Formula	Symmetry	Case	Functional	Remark	ΔE_f relative to the most stable B site (Si-rich limit set by E_f = 0 for a native defect) [eV]
MoSi2	I4/mmm, no. 139	B_i	r²SCAN	not checked against measurements; may not be converged with the cell's size	0.61